Computed values

When Hf2ZrNb (P4/mmm) is calculated with r2SCAN, the reflectance (450 nm) is 40 %, the reflectance (550 nm) is 47 %, the reflectance (633 nm) is 61 % and the reflectance (650 nm) is 64 %.
We ran r²SCAN+U shifted to the HSE06 gap on Sr3FeSbO7 (I4mm) and found that its calculated onset above band gap is 1.04 eV, its onset of direct absorption at 10 per μm is 4.45 eV, its direct absorption at 589 nm is 0.00 per μm and its efficiency of an ideal solar cell 0.5 μm thick by direct absorption is 0.8 %.
We ran r²SCAN+rVV10 on C10S2Cl6 (Pc) and found that its volume is 16.8 Å³ per atom.
When Mg17IrAl11 (Cm) is calculated with r2SCAN, the formation energy is -0.09 eV per atom.